Simulation summary

Within r2SCAN+rVV10, LiInThCl6 (P-31c) is found to have a closest Li–Cl contact distance of 2.58 Å, a closest Th–Cl contact distance of 2.69 Å and a closest In–Cl contact distance of 3.12 Å.
GdCoGa2 (Cmmm) was studied in DFT-r2SCAN, where its closest Co–Ga contact distance equals 2.39 Å and its closest Gd–Ga contact distance equals 3.09 Å.
tetragonal Au5Ca4Sr (P4/mmm, no. 123) was studied in DFT-r2SCAN, where its closest Ca–Au contact distance equals 3.10 Å and its closest Sr–Au contact distance equals 3.29 Å.
AuZn2 (I4/mmm) was studied in DFT-r2SCAN, where its shortest Zn–Zn distance equals 2.71 Å and its closest Au–Zn contact distance equals 2.72 Å.
Within DFT-r2SCAN, tetragonal InNi4Sr2Sb3 (P-4m2, no. 115) is found to have a closest Ni–Sb contact distance of 2.56 Å, a closest Ni–In contact distance of 2.59 Å and a closest Sr–Ni contact distance of 3.34 Å.
RuAgZn (P4/nmm) was studied in DFT-r2SCAN, where its shortest Ru–Ru distance equals 2.56 Å, its closest Ru–Zn contact distance equals 2.67 Å and its closest Ag–Zn contact distance equals 2.79 Å.
Within DFT-r2SCAN, tetragonal InCu2Sc2 (P42/mnm, no. 136) is found to have a shortest Cu–Cu distance of 2.50 Å, a closest Sc–Cu contact distance of 2.70 Å and a closest Cu–In contact distance of 2.87 Å.
Within DFT-r2SCAN, tetragonal RhNi2Sb (I-4m2, no. 119) is found to have a shortest Ni–Ni distance of 2.65 Å, a closest Ni–Rh contact distance of 2.65 Å and a closest Ni–Sb contact distance of 2.65 Å.